Computed values

CoLaC (space group P4_2/mmc), neutral C on the Co site, periodic cell with 24 atoms by PBEsol+DMFT → largest lasting moment of a d shell in the paramagnet 1.409 μB, largest instantaneous moment of a d shell 1.749 μB
Al2PtTi (space group P4/mmm) by PBEsol+DMFT → largest lasting moment of a d shell in the paramagnet 0.162 μB, largest instantaneous moment of a d shell 1.629 μB, mass enhancement of the quasiparticles 1.134
Ni3MnMg2(10-10) (space group P6_3/mmc), 8.4 Å thick by PBEsol+DMFT → largest lasting moment of a d shell in the paramagnet 3.251 μB, largest instantaneous moment of a d shell 3.436 μB
MnAu2Ga (space group Fm-3m), (110) surface, 6.7 Å film by PBEsol+DMFT → largest lasting moment of a d shell in the paramagnet 3.973 μB, largest instantaneous moment of a d shell 4.042 μB
CrGaB2O6 (space group R-3), H substituting for O, 1 in 24 by PBEsol+DMFT → largest lasting moment of a d shell in the paramagnet 3.888 μB, largest instantaneous moment of a d shell 3.946 μB
V3WSeTe7 (space group R3m), neutral vanadium-site vacancy (site 2 of 3), periodic cell with 36 atoms by PBEsol+DMFT → largest lasting moment of a d shell in the paramagnet 0.789 μB, largest instantaneous moment of a d shell 2.014 μB
CrCu2S4 (space group I-42m), 2D slab, layer count 1 by PBEsol+DMFT → largest lasting moment of a d shell in the paramagnet 0.063 μB, largest instantaneous moment of a d shell 1.844 μB
mercury chromite (HgCr2O4) (space group Fd-3m) by PBEsol+DMFT → largest lasting moment of a d shell in the paramagnet 2.938 μB, largest instantaneous moment of a d shell 3.072 μB
manganese aluminium boride MAB phase (space group Cmmm), Pd-on-Al substitution, sublattice concentration 1/5 by PBEsol+DMFT → largest lasting moment of a d shell in the paramagnet 1.120 μB, largest instantaneous moment of a d shell 2.217 μB
BiRh2Ba3O9 (space group P-3m1) by PBEsol+DMFT → largest lasting moment of a d shell in the paramagnet 0.698 μB, largest instantaneous moment of a d shell 1.512 μB
Ti3AuH3 (space group Pm-3n) by PBEsol+DMFT → largest lasting moment of a d shell in the paramagnet 0.206 μB, largest instantaneous moment of a d shell 1.646 μB
B11 AgTi (space group P4/nmm) by PBEsol+DMFT → largest lasting moment of a d shell in the paramagnet 0.088 μB, largest instantaneous moment of a d shell 1.673 μB
BaPdSbO6 (space group P312), (11-20) surface, 5.3 Å film by PBEsol+DMFT → largest lasting moment of a d shell in the paramagnet 0.158 μB, largest instantaneous moment of a d shell 1.208 μB, mass enhancement of the quasiparticles 1.091
Heusler MnCo2Si (space group Fm-3m), Au substituting for Si, 12.5% Au by PBEsol+DMFT → largest lasting moment of a d shell in the paramagnet 3.346 μB, largest instantaneous moment of a d shell 3.538 μB
B2 cobalt monosilicide by PBEsol+DMFT → largest lasting moment of a d shell in the paramagnet 0.265 μB, largest instantaneous moment of a d shell 1.314 μB
Hf2ZrTiN2 (space group Amm2) by PBEsol+DMFT → largest lasting moment of a d shell in the paramagnet 0.070 μB, largest instantaneous moment of a d shell 1.493 μB, mass enhancement of the quasiparticles 1.050
CrNaSe2 (space group R3m) by PBEsol+DMFT → largest lasting moment of a d shell in the paramagnet 3.236 μB, largest instantaneous moment of a d shell 3.431 μB
Al3CrLa3Ge2(10-10) (space group P-62m), 6.2 Å thick by PBEsol+DMFT → largest lasting moment of a d shell in the paramagnet 3.898 μB, largest instantaneous moment of a d shell 4.058 μB
MoW3Ta3 (space group Cm), Bi-on-W substitution (site 1 of 3), sublattice concentration 1/12 by PBEsol+DMFT → largest lasting moment of a d shell in the paramagnet 0.118 μB, largest instantaneous moment of a d shell 1.759 μB
D019 Mn3Ge by PBEsol+DMFT → largest lasting moment of a d shell in the paramagnet 3.086 μB, largest instantaneous moment of a d shell 3.370 μB
Pd3CuZn (space group Cmcm), (001) surface, 8.1 Å film by PBEsol+DMFT → largest lasting moment of a d shell in the paramagnet 0.014 μB, largest instantaneous moment of a d shell 0.521 μB
perovskite CrInO3(100), 10.7 Å thick by PBEsol+DMFT (remark: not the ground state) → largest lasting moment of a d shell in the paramagnet 2.905 μB, largest instantaneous moment of a d shell 3.045 μB
RhFeSe2 (space group P-4m2), 2D slab, layer count 1 by PBEsol+DMFT → largest lasting moment of a d shell in the paramagnet 0.410 μB, largest instantaneous moment of a d shell 1.958 μB, mass enhancement of the quasiparticles 1.389
Fe2CoGe (space group F-43m), (110) surface, 6.0 Å film by PBEsol+DMFT → largest lasting moment of a d shell in the paramagnet 2.545 μB, largest instantaneous moment of a d shell 2.755 μB